Simulation summary

Crystal & Symmetry & Theory & Resistivity ρ at 300 K [micro-ohm cm] \\
\hline
CoGa4Al & I4/mcm & r2SCAN & 90.0 \\
CrB-type NdPt & - & r2SCAN & 15.0 \\
NdNiC2 & Amm2 & r2SCAN & 65.0 \\
Ba2Mg17 & R-3m & r2SCAN & 33.0 \\
Hf2NbTe2 & I4/mmm & PBEsol + spin-orbit coupling & 31.0 \\
CaCu5-type YCu5 & P6/mmm & r2SCAN & 8.6 \\
BaAg2Ge2 & I4/mmm & r2SCAN & 17.0 \\
HfVSi & P4/nmm & r2SCAN & 15.0 \\
ullmannite-type PdSbS & P2_13 & r2SCAN & 47.0 \\
NiZnSb & F-43m & PBEsol + spin-orbit coupling & 8.0 \\
ZrNi4P2 & P4_2/mnm & r2SCAN & 43.0 \\
MgPdBi & F-43m & PBEsol + spin-orbit coupling & 13.0 \\
GeP3 (germanium triphosphide) & R-3m & r2SCAN & 21.0 \\
Tm3Ni6Ga2 & Im-3m & r2SCAN & 76.0 \\
TiRh3 & Pm-3m & r2SCAN & 12.0 \\
NiCuAuZn & Pmmm & r2SCAN & 5.4 \\